Simulation summary

At the GFN1-xTB (tight binding) level, B2NP in P-6m2 (at 6 GPa) (remark: doubtful: it relaxed to a cell whose proportions differ from the given one's by over 8%) shows a calculated E_g of 0.00 eV. According to PBE0, monoclinic Al1 Cu1 Sb4 Te8 in #12 (+2% uniaxial strain along [010]) has a calculated E_g of 0.21 eV.